Crystal	Symmetry	Case	Method	Remark	Result
cadmium zinc sulfide (Cd$_{2}$ZnS$_{3}$)	Imm2, #44	zinc monovacancy ($\mathrm{V_{Zn}}$)	r²SCAN with HSE06 band edges	further charges may be stable	transition level above valence band (-1/-2) 1.18 eV; transition level below conduction band (-1/-2) 1.19 eV
quartz (silica)	P3$_{2}$21, #154	magnesium–copper complex ($\mathrm{Mg_{Si}}$–$\mathrm{Cu_{i}}$)	r2SCAN meta-GGA	Mg_Si–Cu_i(0) can rearrange into a lower defect; Mg_Si–Cu_i can rearrange into a lower defect	binding energy (positive if they attract) (Mg_Si(-1) + Cu_i(+1) → Mg_Si–Cu_i(0)) 3.56 eV
CuNb3O8	P21/c	Dy on Cu's site	r²SCAN with HSE06 band edges	further charges may be stable	zero phonon line (hole capture at charge +1) 1.47 eV; relaxation energy (hole capture at charge +1) 0.32 eV; mean phonon energy (hole capture at charge +1) 79 meV; lower bound on the Huang Rhys factor (hole capture at charge +1) 4.1; classical barrier to nonradiative capture (hole capture at charge +1) 1.02 eV; emission peak if radiative (hole capture at charge +1) 1.15 eV
alpha-B	R-3m	(0001) surface, ending in B over B and B, from the bulk band edges	HSE06 hybrid DFT	-	ionization energy 6.05 eV
ruthenium antimonide (RuSb)	Pnma, #62	(001) surface plane, terminated by Sb over Ru	r2SCAN meta-GGA	-	outer atoms move out from slab middle (Sb) -0.10 Å
HfGeO4	I41/a	(110) surface, ending in O over O and HfGe	r2SCAN meta-GGA	-	filled surface states above valence top 1.15 eV; tensile surface stress averaged over directions -0.4 N/m
Zn$_{0.5}$Mn$_{0.5}$S	F$\bar{4}$3m, #216	randomly substituted solid solution	r2SCAN meta-GGA	-	mean nearest neighbour distances (Zn–S) 2.34 Å; mean nearest neighbour distances (Mn–S) 2.40 Å
Gd$_{3}$CuSiS$_{7}$(11$\bar{2}$0) slab	P6$_{3}$, #173	terminated by Gd (out of GdS) over Gd, S (out of GdS) and S	r2SCAN meta-GGA	-	surface energy 0.97 J/m2
tricalcium tungstate (Ca$_{3}$WO$_{6}$)	R$\bar{3}$, #148	carbon at the oxygen position ($\mathrm{C_{O}}$), site 18f at 0.03 0.19 0.4	r²SCAN with HSE06 band edges	further charges may be stable	transition level above valence band (+4/+2) 2.27 eV; transition level below conduction band (+4/+2) 2.60 eV; transition level above valence band (+2/+1) 2.79 eV; transition level below conduction band (+2/+1) 2.09 eV; transition level above valence band (+1/-1) 3.40 eV; transition level below conduction band (+1/-1) 1.47 eV
silicon (Si)	-	platinum–tin complex ($\mathrm{Pt_{Si}}$–$\mathrm{Sn_{Si}}$)	r2SCAN meta-GGA	-	transition level above valence band (+2/+1) -0.06 eV; transition level above valence band (+1/0) 0.25 eV; transition level above valence band (0/-1) 0.77 eV
barium titanate (BaTiO$_{3}$)	C222$_{1}$, #20	potassium at the barium position ($\mathrm{K_{Ba}}$), site 8c at 0.01 0.33 0.1, in the growth that favours it most	r²SCAN with HSE06 band edges	-	formation energy with Fermi level in mid gap 0.07 eV
oP10-iron tetraboride(010) slab	-	terminated by a half layer of B over Fe	r2SCAN meta-GGA	-	work function 3.75 eV